Calculated properties

Compound; Symmetry; Case; Theory; Remark; Maximum zone-center phonon frequency (no LO-TO splitting) [1/cm]
Ni2AuAgSn4; P2/m; -; HSE06; without LO-TO splitting; 224
PaRu2In; Fm-3m; -0.8% biaxial strain in the (001) plane; PET-MAD-S 1.6 (machine-learned potential); without LO-TO splitting; 168